According to r²SCAN+rVV10, Sm2Te5 (Cmcm) has a states at the Fermi level per eV per atom of its element (Sm 5d) of 0.044, a states at the Fermi level per eV per atom of its element (Te 5s) of 0.013 and a states at the Fermi level per eV per atom of its element (Te 5p) of 0.19.
At the r2SCAN level, Na3GaSn3S8 (R-3m) shows a nearest neighbours (Ga–S) of 2.49 Å, a nearest neighbours (Sn–S) of 2.65 Å and a nearest neighbours (Na–S) of 2.86 Å.
According to r²SCAN + SOC, scheelite-type sodium pertechnetate has a valence spin splitting of 0.00 meV, a valence spin splitting coefficient α of 0.00 eV Å, a conduction spin splitting of 0.00 meV and a conduction spin splitting coefficient α of 0.00 eV Å.
According to r2SCAN, Mg2AgGa5 (I4/mmm) has a plasma frequency of 8.42 eV, a rms Fermi velocity of 11.9 ×10⁵ m/s, a resistivity times mean free path of 8.65 ×10⁻¹⁶ Ω m², a lowest plasma frequency of 8.14 eV, a highest plasma frequency of 8.96 eV and a resistivity times mean free path along best axis of 7.72 ×10⁻¹⁶ Ω m².
According to r²SCAN+rVV10, BaSr2Ga2 (Cmc2_1) has a volume of 38.0 Å³/atom.
At the HSE06 level, Ta3Mo(PO4)6 (R3) shows a theoretical band gap of 2.51 eV.
At the r²SCAN+U level, Cs2TlNpBr6 (Pmmn) shows a nearest neighbours (Np–Br) of 2.88 Å, a nearest neighbours (Tl–Br) of 3.24 Å and a nearest neighbours (Cs–Br) of 3.69 Å.
At the r²SCAN+rVV10 level, RbScPuBr6 (P-31c) shows a mean electron mass of 14.00 m_e.
At the r²SCAN+rVV10 level, C10H10Cl2HgN6O2 (P-1) shows an elastic constant (C24) of -1.3 GPa, an elastic constant (C25) of 0.1 GPa, an elastic constant (C26) of -6.4 GPa, an elastic constant (C34) of 3.3 GPa, an elastic constant (C35) of 1.9 GPa and an elastic constant (C36) of -7.7 GPa.
At the HSE06 level, TlAgF2 (Amm2) shows a theoretical least direct gap of 2.40 eV, a theoretical band gap with spin-orbit coupling of 2.13 eV and a theoretical least direct gap with spin-orbit coupling of 2.29 eV.
At the r2SCAN level, RaLuSi4N7 (P6_3mc) shows a volume of 12.0 Å³/atom.
At the HSE06 level, Ba5(O2)(PO4)3 (P63/m) shows a theoretical band gap of 2.53 eV.
At the r2SCAN level, Cr2MnFe (F-43m) shows a mean Bader charge (Cr) of 0.22 e, a mean Bader charge (Mn) of 0.14 e and a mean Bader charge (Fe) of -0.57 e.
At the r2SCAN level, YCo6Sn6 (P6/mmm) shows a volume of 16.8 Å³/atom.
According to r2SCAN, Ag2CuSiSe4 (I-4) has a band centre from the Fermi level (filled shells, Se 4p) of -3.10 eV.
According to r2SCAN, Hf3Zr3AlSb2 (P-62m) has an energy of formation of -0.55 eV/atom.